[r²SCAN+rVV10] polar orthorhombic (Pca21) Hf0.5Zr0.5O2 with Ga on 6.25% of the cation sites and compensating vacancies on 1.56% of the O sites, (001) film at -3% biaxial strain, one quasi-random Hf15Zr15Ga2O63 cell: effective coordination number of Ga = 5.4, mean bond length of Ga = 1.966 Å, effective coordination number of Hf = 6.8, mean bond length of Hf = 2.108 Å, effective coordination number of Zr = 6.6, mean bond length of Zr = 2.115 Å